First-principles data

When RhBr3 (space group C2/m) (at 1 GPa) is calculated with HSE06+D3, the lowest optical phonon at the zone centre (negative if imaginary) is 78.50 cm⁻¹.
We ran rMGGAC on Mg5STe4 (space group I-4m2) and found that its electron effective mass is 0.45 electron masses.